With r2SCAN, we obtain for Au2ThGe2 in I4/mmm a resistivity times mean free path along worst axis of 27.0 ×10⁻¹⁶ Ω m². With r2SCAN, we obtain for MoTi3B4 in Pm a resistivity times mean free path along worst axis of 27.4 ×10⁻¹⁶ Ω m². With r2SCAN, we obtain for Ca2CuGa6 in P-3m1 a resistivity times mean free path along worst axis of 15.7 ×10⁻¹⁶ Ω m². With r2SCAN, we obtain for AlCu5Si2 in Pbam a resistivity times mean free path along worst axis of 11.0 ×10⁻¹⁶ Ω m². Calculations on CuMgSi2As4 in I-4 with r2SCAN yield a resistivity times mean free path along worst axis of 24.2 ×10⁻¹⁶ Ω m². With r2SCAN, we obtain for InRu2La5 in I4/mcm a resistivity times mean free path along worst axis of 36.4 ×10⁻¹⁶ Ω m². Calculations on La3GaO in C2/m with r2SCAN+rVV10 yield a resistivity times mean free path along worst axis of 395 ×10⁻¹⁶ Ω m². Calculations on AlCo9La2 in Cmmm with r2SCAN yield a resistivity times mean free path along worst axis of 18.1 ×10⁻¹⁶ Ω m² and a spin polarisation of current of 47 %.